First-principles data

r²SCAN+rVV10 gives orthorhombic AgPtTi$_4$ in Cmmm a D(E) averaged from about 0.2 eV below to about 0.2 eV above E$_F$ of 0.744 states/eV per atom.

HSE12s predicts that MnFe2Ni in I4/mmm (remark: doubtful: the run may have ended in a false, metastable or unconverged electronic or spin state) has a D(E) averaged from about 0.2 eV below to about 0.2 eV above E$_F$ of 0.484 states/eV per atom and a spin polarization near the Fermi level of -51.97 %.

WC gives L12 TiPd3 in Pm-3m (-2% biaxial strain in the (001) plane) a D(E) averaged from about 0.2 eV below to about 0.2 eV above E$_F$ of 0.533 states/eV per atom, an average electron speed at the Fermi level of 2.164 10⁵ m/s, a strain energy E$_s$ of 11.00 meV atom⁻¹ and a mean in-plane stress (negative in compression) of -6.499 GPa.

r2SCAN meta-GGA predicts that In2PSb in C2/m has a D(E) averaged from about 0.2 eV below to about 0.2 eV above E$_F$ of 0.454 states/eV per atom, an average electron speed at the Fermi level of 7.980 10⁵ m/s, a Voigt–Reuss–Hill shear modulus of 25.36 GPa, a Young's modulus (Voigt–Reuss–Hill average) of 67.41 GPa, an isotropic Poisson ratio (VRH) of 0.329 and a polycrystalline longitudinal sound velocity of 3.910 km s⁻¹.